DFT results

1. Ta4NbVC3 (space group No. 156): DFT (PBEsol) (remark: without LO-TO splitting) highest-frequency Γ mode without LO–TO splitting 675 cm^-1